| Compound | Symmetry | Method | Ratio of absorption cross-section to particle volume for a small sphere suspended in water at wavelengths of 400 to 700 nm [μm²/μm³] | Ratio of absorption cross-section to particle volume for a small sphere suspended in water at wavelengths of 700 to 1350 nm [μm²/μm³] |
|---|---|---|---|---|
| BaCa5Ag6 | Cmmm | r²SCAN | 36 | 10 |